## trigonal CoCuAl (P3m1)
PBEsol results
bulk modulus B: 144 GPa

## monoclinic Ag2HfSe3 (C2/m)
PET-OMat-S (machine-learned potential) results
average volume per atom: 25 Å3/atom

## Mo6SnSi (P4/mmm)
r²SCAN results
average volume per atom: 16 Å3/atom

## PtNO2F6 (Cmmm), at 8 GPa
LDA results
average DOS within approximately ±0.2 eV of the Fermi level: 0.784 states/eV per atom
maximum local spin moment: 0.001 μB